First-principles data

We ran r2SCAN on a neutral Ni vacancy (site 3 of 4) in Pt2PdNi9 (P4/mmm) (48-atom cell, from the pure elements) and found that its E_f is 1.26 eV.
We ran PBEsol on the (11-20) surface of Co3Cu4 (R3m) (5.0 Å film) and found that its magnetic moment is 0.73 μ_B/atom.
When Nb8ReN9 (Cm) (intermediate defect pair) is calculated with r2SCAN (remark: doubtful: the cell, or its vacuum, may be too small for this result), the pair interaction energy (negative = attractive) is 0.486 eV.
When a Cs atom occupying a K lattice site (site 2 of 3) in RbK3Au2P2 (Pm) (1 of 12 replaced) is calculated with PBEsol, the substitution energy is 0.07 eV.